Calculated properties

crystal & symmetry & theory & mean electron effective mass [m_e] \\
\hline
C$_{12}$H$_9$F$_6$N$_4$P & P2$_1$ & r²SCAN+rVV10 & 4.70 \\
TlCaIO6 & P-31c & DFT (r2SCAN) & 0.43 \\
RbPO$_3$ & Pnma & DFT (r2SCAN) & 0.51 \\
GaTaBr$_6$ & C2/m & r²SCAN+rVV10 & 0.72 \\
LiAg$_2$MnCl$_6$ & P1 & r²SCAN+U & 4.00 \\
Na$_4$BeP$_2$ & R-3m & DFT (r2SCAN) & 0.27 \\
MgGa$_2$S$_4$ & C2/c & DFT (r2SCAN) & 0.30 \\
LiAlS3O6Cl4 & Pnma & r²SCAN+rVV10 & 15.00 \\
Tl$_2$ReCl$_4$F$_2$ & C2/m & r²SCAN+rVV10 & 5.90 \\
Cu$_2$Pt$_3$O$_8$ & P-1 & DFT (r2SCAN) & 9.20 \\
AgCuP$_2$S$_6$ & C2/c & DFT (r2SCAN) & 1.60 \\
C$_9$H$_7$Mo$_2$N$_7$O$_6$ & P-1 & r²SCAN+rVV10 & 3.50 \\